Q: What does r2SCAN0 give for hexagonal RaBa2Cl6 (P-62m)?
A: The calculated VBM–CBM gap is 6.93 eV.

Q: What does r2SCAN+rVV10 give for monoclinic Rb2KNaS4 (C2)?
A: The net spin moment is 0.00 Bohr magnetons per atom.

Task: estimate the GGA-PBE result for tetragonal La2MnAlO6 (I4/m).
Answer: net spin moment 0.00 Bohr magnetons per atom

Task: estimate the r2SCAN+rVV10 result for orthorhombic plumbous chloride (Pca21).
Answer: ρ_calc 5.42 g/cc, decomposition energy (negative if stable) 27 meV per atom and cohesion energy 3.35 eV/atom
In the lab, PbCl2 (Pnma) shows a density of 5.899 g/cm³ (273 K) and a cohesive energy of 797.8 kJ/mol (298.15 K, atomisation enthalpy at 298 K).

Task: estimate the GGA-PBE result for triclinic Rb3TlO3 (P-1).
Answer: calculated VBM–CBM gap 1.39 eV

Q: What does HSE give for CsZn2(BO3)Cl2 (R32)?
A: The net spin moment is 0.00 Bohr magnetons per atom.

Q: What does r²SCAN give for hexagonal Rb4Sr(O2)3 (P-6)?
A: The volume per atom is 21.3 A^3/atom.

Task: estimate the HSE result for orthorhombic ruthenium diselenide (Pnnm).
Answer: calculated VBM–CBM gap 1.38 eV
Experimentally, RuSe2 (Pa-3) has a band gap of 0.9 eV.

Q: What does r2SCAN+U give for orthorhombic NaNi2F6 (Pmn21)?
A: The ρ_calc is 4.03 g/cc, the decomposition energy (negative if stable) is 44 meV per atom and the electronic DOS g(E_F) is 0.16 per eV per atom.

Q: What does GGA-PBE give for orthorhombic manganese dihydroxide (P212121)?
A: The heat of formation is -1.14 eV/atom.
In the lab, Mn(OH)2 (pyrochroite, P-3m1) shows a formation enthalpy of -167.3 kcal/mol (298 K).

Task: estimate the GGA-PBE result for hexagonal VOsSi (P63/mmc).
Answer: net spin moment 0.00 Bohr magnetons per atom

Task: estimate the r²SCAN result for monoclinic Gd2Y3P4 (C2/m).
Answer: maximum local magnetic moment 7.09 μB and energetic preference for ferromagnetism over the lowest-lying alternative ordering -37 meV per magnetic atom

Task: estimate the r²SCAN result for Si3As4S12 (P23).
Answer: heat of formation 0.09 eV/atom

Task: estimate the r²SCAN result for rhombohedral calcium zirconium borate (R-3).
Answer: heat of formation -3.17 eV/atom

Q: What does r²SCAN give for orthorhombic Cu4Mn7O16 (C2221)?
A: The heat of formation is -1.68 eV/atom.

Task: estimate the r2SCAN+U result for rhombohedral CrRuBr3Cl3 (R3).
Answer: volume per atom 26.0 A^3/atom

Task: estimate the r²SCAN result for Mn2RuPd7Pt2 (Cmmm).
Answer: maximum local magnetic moment 4.17 μB, net magnetization 0.90 T, abs(P(E_F)) 39 % and energetic preference for ferromagnetism over the lowest-lying alternative ordering 27 meV per magnetic atom

Q: What does diffusion Monte Carlo on cohesion (with LDA's fixed nodes, against r2SCAN+rVV10) give for rhombohedral lithium hexachlorozirconate (R-3)?
A: The ΔE_coh (DMC − DFT) is -0.04 eV/atom.

Q: What does HSE give for monoclinic praseodymium orthotantalate (P2/c) (remark: 4f levels left out)?
A: The calculated VBM–CBM gap is 5.70 eV.

Task: estimate the r2SCAN+rVV10 result for triclinic FeOsF6 (P-1).
Answer: ρ_calc 6.11 g/cc, cohesion energy 4.44 eV/atom and electronic DOS g(E_F) 0.214 per eV per atom

Task: estimate the r2SCAN+rVV10 result for monoclinic ordered FrI0.5Br2.5 (P21/m).
Answer: ρ_calc 4.97 g/cc and decomposition energy (negative if stable) 7 meV per atom

Q: What does GW (G₀W₀@r2SCAN) give for Ba2LuTaO6 (Fm-3m)?
A: The calculated VBM–CBM gap is 5.49 eV.

Task: estimate the r²SCAN result for ferroelectric lithium metatantalate (R3c).
Answer: heat of formation -2.95 eV/atom
In experiments on it, the formation enthalpy is -1419.2 kJ/mol (hexagonal, 298 K).

Q: What does GGA-PBE give for cubic GdMgAu2 (Fm-3m)?
A: The shear modulus G is 10.9 GPa and the elastic modulus is 31 GPa.

Task: estimate the an independent-particle absorption spectrum (PBE, shifted to HSE06's gap) result for rhombohedral NaTbS2 (R-3m) (gap: HSE06, wavelength: 589, thickness: 500).
Answer: ν_d 14.5

Q: What does GGA-PBE give for hexagonal CrMnP (P-62m)?
A: The volume per atom is 12.0 A^3/atom.

Q: What does r2SCAN+U give for CsVI3 (P63/mmc)?
A: The heat of formation is -1.21 eV/atom.

Task: estimate the r2SCAN+rVV10 result for Mg2ZrI6 (P3m1).
Answer: heat of formation -1.13 eV/atom

Q: What does GGA-PBE give for orthorhombic YBe2F7 (Imma)?
A: The heat of formation is -3.53 eV/atom.

Q: What does HSE give for tetragonal Cs2HgZnF6 (P4/mmm)?
A: The calculated VBM–CBM gap is 3.36 eV.

Task: estimate the r²SCAN result for HoRhIn (P-62m).
Answer: absolute value of the volume change per inserted hydrogen atom 1.9 Å³

Q: What does GGA-PBE give for K3BiO4 (P-1)?
A: The calculated minimum direct energy gap is 1.31 eV.